DFT results

Sc5PtCu4 in P4/mmm by r²SCAN → volume 17.1 Å³ per atom
CsKNa2S2 in P4mm by r²SCAN+rVV10 → volume 27.8 Å³ per atom
Ga₂PtI₄Br₄ in C2/m by r²SCAN+rVV10 → volume 34.7 Å³ per atom
Pd₄La₂GeP₃ in P-4m2 by r²SCAN → volume 18.3 Å³ per atom
Ca₄LiF₁₀ in C2/m by r²SCAN → volume 12.7 Å³ per atom
Sc₇FeBr₁₂ in R-3 by r²SCAN+rVV10 → volume 26.2 Å³ per atom
C₁₈H₁₈FNO in P-1 by r²SCAN+rVV10 → volume 8.6 Å³ per atom
RuScYSi₂ in I-4m2 by r²SCAN → volume 18.1 Å³ per atom
MnLiNaCl₄ in Imma by r²SCAN+U → volume 22.5 Å³ per atom
BaSrCaZn in P4mm by r²SCAN → volume 40.6 Å³ per atom
ScCuCsTe₃ in P2₁/m by r²SCAN+rVV10 → volume 33.0 Å³ per atom
CdGa2Se2S2 in C2 by r²SCAN+rVV10 → volume 23.9 Å³ per atom